* Si(OH)3–OSiF3 in aqueous solution, before any attack on the bond shown by the dash: ωB97M-V/SMD//B3LYP-D4 Wiberg bond index of the Si–O bond to the leaving group 0.64, IAO charge on the central Si atom 1.99 e, leaving O atom charge (IAO) -1.03 e, orbital energy of the HOMO -11.769 eV, LUMO energy (may be a diffuse state) 0.443 eV
* the third transition state in the aqueous cleavage of the Si-O bond of Si(OSiH3)2(OH)-OH (a cluster model of SiO2) by HF, 3 further explicit waters, etchant at 1 mol/L, associative path; at this point: Si-O breaks: ωB97M-V/SMD//B3LYP-D4 Wiberg bond index of the Si–O bond to the leaving group 0.23, IAO charge on the central Si atom 1.95 e, leaving O atom charge (IAO) -0.73 e
* first transition state in the aqueous cleavage of the Si-O bond of Si(OH)3-OH by two HF, 3 further explicit waters, etchant at 1 mol/L, its parts already together, associative path; at this point: Si-F forms and H transfer: ωB97M-V/SMD//B3LYP-D4 Wiberg bond index of the Si–O bond to the leaving group 0.75, IAO charge on the central Si atom 1.91 e, leaving O atom charge (IAO) -0.91 e, Si-F Wiberg bond order (forming bond) 0.23
* third intermediate in the aqueous cleavage of the Si-O bond of SiF2-O in the ring SiF2O(SiH2O)3 (a cluster model of SiO2) by HF with H3O⁺, 3 further explicit waters, etchant at 1 mol/L, its parts already together, associative path; at this point: adduct: ωB97M-V/SMD//B3LYP-D4 Wiberg bond index of the Si–O bond to the leaving group 0.52, IAO charge on the central Si atom 2.03 e, leaving O atom charge (IAO) -0.83 e
* second transition state in the aqueous cleavage of the Si-O bond of Si(OSiH3)2Cl-OSiH3 (a cluster model of SiO2) by acid hydrolysis with H3O⁺, 3 further explicit waters, etchant at 1 mol/L, associative path; at this point: Si-O breaks and 2 H transfers: ωB97M-V/SMD//B3LYP-D4 Wiberg bond index of the Si–O bond to the leaving group 0.19, IAO charge on the central Si atom 1.76 e, leaving O atom charge (IAO) -0.87 e
* second transition state in the aqueous cleavage of the Si-O bond of Si(OH)3-OAl(OH)2(H2O) (a cluster model of a silicate of Al) by acid hydrolysis with H3O⁺, 3 further explicit waters, etchant at 1 mol/L, associative path; at this point: H transfer: ωB97M-V/SMD//B3LYP-D4 Wiberg bond index of the Si–O bond to the leaving group 0.42, IAO charge on the central Si atom 1.89 e, leaving O atom charge (IAO) -0.85 e
* second transition state in the aqueous cleavage of the Si-O bond of Si(OH)2F-OSiH3 (a cluster model of SiO2) by two HF, 3 further explicit waters, etchant at 1 mol/L, its parts already together, associative path; at this point: 2 H transfers: ωB97M-V/SMD//B3LYP-D4 Wiberg bond index of the Si–O bond to the leaving group 0.69, IAO charge on the central Si atom 1.97 e, leaving O atom charge (IAO) -1.02 e
* the second transition state in the aqueous cleavage of the Si-O bond of Si(OH)-O at a corner of the prism Si6O9, on the edge between its two triangles, whose other corners bear H (a cluster model of SiO2) by acid hydrolysis with H3O⁺, 3 further explicit waters, etchant at 1 mol/L, associative path; at this point: H transfer: ωB97M-V/SMD//B3LYP-D4 Wiberg bond index of the Si–O bond to the leaving group 0.45, IAO charge on the central Si atom 1.89 e, leaving O atom charge (IAO) -0.89 e
* second transition state in the aqueous cleavage of the Si-O bond of Si(CH3)(OH)2-OSiH3 (a cluster model of a low-k organosilicate) by HF2⁻ with NH4⁺, 3 further explicit waters, etchant at 1 mol/L, its parts already together, associative path; at this point: Si-O breaks and H transfer: ωB97M-V/SMD//B3LYP-D4 Wiberg bond index of the Si–O bond to the leaving group 0.17, IAO charge on the central Si atom 1.85 e, leaving O atom charge (IAO) -0.91 e
* third transition state in the aqueous cleavage of the Si-O bond of Si(OH)2-O in the ring Si(OH)2O(SiH2O)2 (a cluster model of strained SiO2) by acid hydrolysis with H3O⁺, 3 further explicit waters, etchant at 1 mol/L, associative path; at this point: Si-O breaks and H transfer: ωB97M-V/SMD//B3LYP-D4 Wiberg bond index of the Si–O bond to the leaving group 0.26, IAO charge on the central Si atom 1.91 e, leaving O atom charge (IAO) -0.87 e
* first intermediate in the aqueous cleavage of the Si-O bond of SiF2-O in the ring SiF2O(SiH2O)3 (a cluster model of SiO2) by water (helped by H3PO4), 3 further explicit waters, etchant at 1 mol/L, associative path; at this point: adduct: ωB97M-V/SMD//B3LYP-D4 Wiberg bond index of the Si–O bond to the leaving group 0.65, IAO charge on the central Si atom 1.97 e, leaving O atom charge (IAO) -1.00 e
* fifth intermediate in the aqueous cleavage of the Si-O bond of Si(OSiH3)F2-OSiH3 (a cluster model of SiO2) by acid hydrolysis with H3O⁺, 3 further explicit waters, etchant at 1 mol/L, associative path; at this point: adduct: ωB97M-V/SMD//B3LYP-D4 Wiberg bond index of the Si–O bond to the leaving group 0.39, IAO charge on the central Si atom 1.99 e, leaving O atom charge (IAO) -0.83 e
* third transition state in the aqueous cleavage of the Si-O bond of Si(NH2)(OH)2-OSiH3 (a cluster model of silicon oxynitride) by H3PO4, 3 further explicit waters, etchant at 1 mol/L, associative path; at this point: Si-O breaks: ωB97M-V/SMD//B3LYP-D4 Wiberg bond index of the Si–O bond to the leaving group 0.18, IAO charge on the central Si atom 1.90 e, leaving O atom charge (IAO) -0.88 e
* second intermediate in the aqueous cleavage of the Si-O bond of SiF3-OSi(OSiH3)3 (a cluster model of SiO2) by F⁻, 3 further explicit waters, etchant at 1 mol/L, associative path; at this point: adduct: ωB97M-V/SMD//B3LYP-D4 Wiberg bond index of the Si–O bond to the leaving group 0.54, IAO charge on the central Si atom 1.98 e, leaving O atom charge (IAO) -1.01 e
* third intermediate in the aqueous cleavage of the Si-O bond of SiF3-OSO2OH (a cluster model of SiO2 in sulfuric acid) by water (helped by H3PO4), 3 further explicit waters, etchant at 1 mol/L, associative path; at this point: adduct: ωB97M-V/SMD//B3LYP-D4 Wiberg bond index of the Si–O bond to the leaving group 0.42, IAO charge on the central Si atom 1.95 e, leaving O atom charge (IAO) -0.93 e
* second saddle point along the reaction path for Si–O bond rupture by H3PO4 in water-solvated Si(OSiH3)2(OH)-OSiH3 (cluster model for SiO2), 3 further explicit waters, etchant at 1 mol/L, associative path; at this point: Si-O breaks: ωB97M-V/SMD//B3LYP-D4 Wiberg bond index of the Si–O bond to the leaving group 0.23, IAO charge on the central Si atom 1.89 e, leaving O atom charge (IAO) -0.86 e